Computed values

When InN (F-43m) is calculated with DFT-PBE, the bulk modulus is 121 GPa. When InN (wurtzite, P63mc) is measured, the bulk modulus is 125.5 GPa (fitted with unusually high pressure derivative 12.7, angle-dispersive X-ray diffraction). We ran DFT (LDA) on orthorhombic PbMnCl₆ (Pmma) (on the lattice of PbTiCl6) and found that its largest spin moment on one atom is 3.622 μB.